HSE06+D3(BJ)//r2SCAN+rVV10 run on Pd_4 on OH-covered monoclinic HfO2(-111) (terminal OH: 2.3 nm⁻², bridging OH: 2.3 nm⁻²), lowest-energy structure found, unreacted with the surface (remark: the same calculation in r2SCAN+rVV10 missed its lab check; may include a change of the surface itself) finished: average adatom–adatom binding energy per atom of the cluster, isolated-adatom reference (positive = attractive) = 0.06 eV, binding energy per atom relative to free atoms (positive = bound) = 2.23 eV, energy to split into supported clusters of 2 and 2 atoms = 0.92 eV
r2SCAN+rVV10 run on monolayer MoSe2 with an adsorbed Pd_6 cluster, lowest-energy structure found, unreacted with the surface (remark: this method missed its lab check) finished: average adatom–adatom binding energy per atom of the cluster, isolated-adatom reference (positive = attractive) = 0.35 eV, single-atom removal energy, referenced to an isolated adatom on the surface = 0.52 eV, binding energy per atom relative to free atoms (positive = bound) = 2.83 eV, energy to split into supported clusters of 4 and 2 atoms = 0.99 eV, energy to split into supported clusters of 3 and 3 atoms = 1.07 eV
rev-vdW-DF2 run on 6-atom cluster of rhenium on an α-cristobalite SiO2(101) slab terminated with 4.9 single silanols nm⁻², lowest-energy structure found, unreacted with the surface (remark: the same calculation in r2SCAN+rVV10 missed its lab check; may include a change of the surface itself; rests on an intact structure that is metastable against reacting with the surface; a cluster reacted with the surface in this method) finished: average adatom–adatom binding energy per atom of the cluster, isolated-adatom reference (positive = attractive) = 4.54 eV, single-atom removal energy, referenced to an isolated adatom on the surface = 7.71 eV, excess energy per atom relative to the bulk metal = 3.28 eV, binding energy per atom relative to free atoms (positive = bound) = 4.81 eV, energy to split into supported clusters of 4 and 2 atoms = 8.00 eV, energy to split into supported clusters of 3 and 3 atoms = 9.35 eV
RPBE run on Sb_5 cluster on the clean RuO2(110) surface, lowest-energy structure found, unreacted with the surface (remark: the same calculation in r2SCAN+rVV10 missed its lab check; the slab's magnetism may be an artefact) finished: average adatom–adatom binding energy per atom of the cluster, isolated-adatom reference (positive = attractive) = 0.53 eV, binding energy per atom relative to free atoms (positive = bound) = 2.56 eV, energy to split into supported clusters of 3 and 2 atoms = 0.34 eV
RPBE run on Nb_4 cluster on the clean RuAl(110) surface, lowest-energy structure found, unreacted with the surface (remark: the same calculation in r2SCAN+rVV10 missed its lab check) finished: average adatom–adatom binding energy per atom of the cluster, isolated-adatom reference (positive = attractive) = 0.00 eV, single-atom removal energy, referenced to an isolated adatom on the surface = 0.13 eV, excess energy per atom relative to the bulk metal = 0.51 eV, binding energy per atom relative to free atoms (positive = bound) = 5.87 eV, energy to split into supported clusters of 2 and 2 atoms = 0.97 eV
DFT (PBEsol) run on 2-atom Pt cluster on θ-TaN(0001) with a full layer of NH in the sites of the next N, lowest-energy structure found, unreacted with the surface (remark: the same calculation in r2SCAN+rVV10 missed its lab check; rests on an intact structure that is metastable against reacting with the surface; an idealized termination) finished: average adatom–adatom binding energy per atom of the cluster, isolated-adatom reference (positive = attractive) = 0.97 eV, single-atom removal energy, referenced to an isolated adatom on the surface = 1.93 eV, excess energy per atom relative to the bulk metal = 3.17 eV
DFT (PBEsol) run on 4-atom Sn cluster on Ru(0001) covered by a full monolayer of H in fcc hollow sites, lowest-energy structure found, unreacted with the surface (remark: the same calculation in r2SCAN+rVV10 missed its lab check; includes the adatoms' reaction with the surface's H) finished: average adatom–adatom binding energy per atom of the cluster, isolated-adatom reference (positive = attractive) = 0.09 eV, single-atom removal energy, referenced to an isolated adatom on the surface = 0.15 eV
DFT (PBEsol) run on 2-atom Mo cluster on H-covered Si(100)-(2×1), each dimer atom bearing one H, minimum-energy geometry found, adsorbate–surface reaction allowed (remark: the same calculation in r2SCAN+rVV10 missed its lab check; an atom lies within the surface; the lowest form lies wholly beneath the top layer; it reacts with the surface, and a lower structure may well be missing) finished: average adatom–adatom binding energy per atom of the cluster, isolated-adatom reference (positive = attractive) = 0.17 eV, excess energy per atom relative to the bulk metal = 2.08 eV, binding energy per atom relative to free atoms (positive = bound) = 5.04 eV
rev-vdW-DF2 run on Fe_3 cluster on the clean GaAs(110) surface, lowest-energy structure found, unreacted with the surface (remark: the same calculation in r2SCAN+rVV10 missed its lab check; an atom lies within the surface; rests on an intact structure that is metastable against reacting with the surface) finished: average adatom–adatom binding energy per atom of the cluster, isolated-adatom reference (positive = attractive) = 0.46 eV, single-atom removal energy, referenced to an isolated adatom on the surface = 0.63 eV, excess energy per atom relative to the bulk metal = 1.67 eV, binding energy per atom relative to free atoms (positive = bound) = 3.36 eV
rev-vdW-DF2 run on Nb_3 cluster on the clean GaN(10-10) surface, lowest-energy structure found, unreacted with the surface (remark: the same calculation in r2SCAN+rVV10 missed its lab check; the intact adatom is only metastable; the flat form isn't level) finished: average adatom–adatom binding energy per atom of the cluster, isolated-adatom reference (positive = attractive) = 0.24 eV
DFT (PBEsol) run on Fe_6 supported on β-Si3N4 (10-10) with 4.5 NH2 per nm² and 4.5 NH per nm², lowest-energy structure found, unreacted with the surface (remark: the same calculation in r2SCAN+rVV10 missed its lab check; may include a change of the surface itself; rests on an intact structure that is metastable against reacting with the surface) finished: average adatom–adatom binding energy per atom of the cluster, isolated-adatom reference (positive = attractive) = 2.39 eV, single-atom removal energy, referenced to an isolated adatom on the surface = 2.74 eV
RPBE run on a 2-atom Mn cluster on Mo(110), lowest form found, unreacted with the surface (remark: the same calculation in r2SCAN+rVV10 missed its lab check) finished: average adatom–adatom binding energy per atom of the cluster, isolated-adatom reference (positive = attractive) = 0.11 eV, single-atom removal energy, referenced to an isolated adatom on the surface = 0.22 eV, binding energy per atom relative to free atoms (positive = bound) = 2.96 eV
r2SCAN+rVV10 run on 3-atom Al cluster on the clean buckled-dimer Ge(100)-p(2×2) surface, lowest-energy structure found, unreacted with the surface (remark: this method missed its lab check; may include a change of the surface itself; the intact adatom is only metastable) finished: average adatom–adatom binding energy per atom of the cluster, isolated-adatom reference (positive = attractive) = 0.58 eV, single-atom removal energy, referenced to an isolated adatom on the surface = 0.48 eV
rev-vdW-DF2 run on In_5 cluster on a 1T-PtSe2 monolayer, lowest-energy structure found, unreacted with the surface (remark: the same calculation in r2SCAN+rVV10 missed its lab check) finished: average adatom–adatom binding energy per atom of the cluster, isolated-adatom reference (positive = attractive) = 0.10 eV, single-atom removal energy, referenced to an isolated adatom on the surface = 0.19 eV, binding energy per atom relative to free atoms (positive = bound) = 1.91 eV, energy to split into supported clusters of 3 and 2 atoms = 0.43 eV